Computed values

At the r²SCAN level, O on As's site in Al8SbAs7 (F-43m) (an ordered alloy, on the 24g site with 4 Al neighbours at a mean 2.47 Å) shows a Bader charge of the O atom in charge state +1 of -1.78 e and a Bader charge of the O atom in charge state -1 of -1.73 e.